Calculated properties

We ran optB88-vdW on Ti5Nb (Pmmm) (+1.2% biaxial strain in the (010) plane) and found that its average DOS within approximately ±0.2 eV of the Fermi level is 1.880 states/eV per atom and its mean in-plane stress (negative in compression) is 0.178 GPa.
We ran r2SCAN+D3(BJ) on WHfS3Te (P3m1) (at 2 GPa) and found that its average DOS within approximately ±0.2 eV of the Fermi level is 0.377 states/eV per atom.
We ran LDA (VWN) on rock salt TiN (sheared by +4.5% between the [001] and [110] axes) and found that its average DOS within approximately ±0.2 eV of the Fermi level is 0.424 states/eV per atom and its average Fermi velocity is 6.944 10⁵ m/s.
When CoNi4Cu5 (P-6m2) ((0001) in-plane biaxial strain of +3%, no out-of-plane cell relaxation) is calculated with DFT-PBEsol, the average DOS within approximately ±0.2 eV of the Fermi level is 0.971 states/eV per atom, the spin polarization ratio near the Fermi energy is -26.42 %, the largest local magnetic moment (spin contribution) is 1.692 μ_B, the energy difference ΔE with respect to the unstrained lattice is 25.91 meV atom⁻¹ and the mean in-plane stress (negative in compression) is 12.02 GPa.
When Mn3PtNi2Sb3 (P3m1) is calculated with DFT-PBE, the average DOS within approximately ±0.2 eV of the Fermi level is 0.246 states/eV per atom, the spin polarization ratio near the Fermi energy is 92.10 % and the largest local magnetic moment (spin contribution) is 3.619 μ_B.
When ScSi3 (Pm-3m) is calculated with DFT-PBE (remark: doubtful), the average DOS within approximately ±0.2 eV of the Fermi level is 0.449 states/eV per atom and the average Fermi velocity is 6.982 10⁵ m/s.
When CuGaSSe (P3m1) is calculated with PBE+D3(BJ), the average DOS within approximately ±0.2 eV of the Fermi level is 0.513 states/eV per atom.
We ran DFT-PBE on RuCoPdSi6 (P3m1) and found that its average DOS within approximately ±0.2 eV of the Fermi level is 0.343 states/eV per atom.
We ran PBE+D4 on InGaNSb (P3m1) and found that its average DOS within approximately ±0.2 eV of the Fermi level is 0.216 states/eV per atom.
We ran DFT-PBE on LiIr (P-6m2) (sheared by +2.25% between the [0001] and [11-20] axes) and found that its average DOS within approximately ±0.2 eV of the Fermi level is 0.667 states/eV per atom, its energy difference ΔE with respect to the unstrained lattice is 0.550 meV atom⁻¹ and its shear stress σs is 0.576 GPa.
When SrCu2Ga (R-3m) (+1% uniaxial strain along [0001], other dimensions held) is calculated with DFT-PBEsol, the average DOS within approximately ±0.2 eV of the Fermi level is 0.479 states/eV per atom, the average Fermi velocity is 6.258 10⁵ m/s, the energy difference ΔE with respect to the unstrained lattice is 0.495 meV atom⁻¹ and the applied uniaxial stress (σ > 0 for tension) is 0.903 GPa.
When L12 Ag3Au is calculated with revPBE, the average DOS within approximately ±0.2 eV of the Fermi level is 0.304 states/eV per atom.